Computed values

Within DFT-PBEsol, the (0001) surface of Pr2O3 [P-3m1] (5.9 Å film) is found to have a surface energy γ of 0.80 J/m^2.
The (11-20) face of LiNbO3-type lithium metatantalate (film 5.1 angstroms in thickness) was studied in DFT-PBE (remark: doubtful: it includes the strain energy of another functional's geometry), where its surface energy γ equals 1.02 J/m^2.
Within MACE-MPA-0+D3(BJ) (machine-learned potential), the (100) face of NaGeNO [Pca2_1] (film 11.2 angstroms in thickness) is found to have a surface energy γ of 1.22 J/m^2.
The (001) face of Ni3Sn2Sb2 [C2/m] (film 5.1 angstroms in thickness) was studied in DFT (LDA), where its surface energy γ equals 0.88 J/m^2.
Within DFT-PBEsol, the (110) face of Na2HF [P4/mmm] (film 4.7 angstroms in thickness) is found to have a surface energy γ of 0.25 J/m^2.
The (110) surface of Heusler MnNi2Sb [Fm-3m] (8.4 Å film) was studied in RPBE, where its surface energy γ equals 1.00 J/m^2.
The (010) face of BaSr [Cmmm] (film 10.1 angstroms in thickness) was studied in DFT-PBEsol, where its surface energy γ equals 0.39 J/m^2.
The (100) face of TaNbN [P4/nmm] (film 6.2 angstroms in thickness) was studied in DFT-PBE, where its surface energy γ equals 2.37 J/m^2.
Within LAK, the (010) face of InGaAl2P4 [Cm] (film 3.9 angstroms in thickness) (remark: doubtful: it includes the strain energy of another functional's geometry) is found to have a surface energy γ of 0.72 J/m^2.
Within DFT (r2SCAN), the (110) face of L21 LuAu2In (film 7.4 angstroms in thickness) (remark: doubtful: it includes the strain energy of another functional's geometry) is found to have a surface energy γ of 1.03 J/m^2.
Within WC, the (10-10) face of palladium ditelluride (PdTe2) [P-3m1] (film 17.7 angstroms in thickness) (remark: doubtful: it includes the strain energy of another functional's geometry) is found to have a surface energy γ of 0.63 J/m^2.
The (100) face of TiWO5 [Pmn2_1] (film 7.6 angstroms in thickness) was studied in PET-MAD-S 1.6 (machine-learned potential), where its surface energy γ equals 0.52 J/m^2.
Within MACE-MPA-0+D3(BJ) (machine-learned potential), the (100) face of InGaP2 [Pmn2_1] (film 4.0 angstroms in thickness) is found to have a surface energy γ of 0.72 J/m^2.
The (10-10) face of zinc monoxide (ZnO) (film 11.2 angstroms in thickness) was studied in DFT-PBE (remark: doubtful: it includes the strain energy of another functional's geometry), where its surface energy γ equals 0.91 J/m^2.
The (11-20) surface of LaLuO3 [P3m1] (7.5 Å film) was studied in PBE+D3, where its surface energy γ equals 1.27 J/m^2.
The (11-20) face of In3Ga2As3Sb2 [R3m] (film 4.3 angstroms in thickness) was studied in DFT-PBEsol, where its surface energy γ equals 0.41 J/m^2.
The (0001) face of corundum-type dititanium trioxide [R-3c] (film 9.3 angstroms in thickness) was studied in DFT (r2SCAN), where its surface energy γ equals 1.84 J/m^2.
The (110) face of LiCrRu2 [Fm-3m] (film 4.1 angstroms in thickness) was studied in DFT (r2SCAN) (remark: doubtful: it includes the strain energy of another functional's geometry), where its surface energy γ equals 2.14 J/m^2.
The (110) face of L10 CoNi (film 6.9 angstroms in thickness) was studied in PET-OMat-S (machine-learned potential), where its surface energy γ equals 2.50 J/m^2.
The (100) face of Y2Sc3N5 [C2/m] (film 4.8 angstroms in thickness) was studied in PET-MAD-S 1.6 (machine-learned potential), where its surface energy γ equals 3.23 J/m^2.
Within DFT (r2SCAN), the (100) face of TaW [Cmmm] (film 8.0 angstroms in thickness) is found to have a surface energy γ of 3.65 J/m^2.
The (010) face of In2Al2N3P [Cm] (film 7.0 angstroms in thickness) was studied in MACE-MPA-0+D3(BJ) (machine-learned potential), where its surface energy γ equals 1.32 J/m^2.
Within DFT-PBEsol, the (110) face of rock-salt lithium iodide (film 8.4 angstroms in thickness) is found to have a surface energy γ of 0.21 J/m^2.
Within DFT-PBEsol, the (010) face of InGaAlAs3 [Imm2] (film 4.1 angstroms in thickness) is found to have a surface energy γ of 0.56 J/m^2.